Ga2Al2AsP2Sb in Cmm2 was studied in LDA, where its alloy formation enthalpy from the Cmm2 parent compounds Ga2Al2As3Sb and Ga2Al2P3Sb equals 2.820 meV per atom.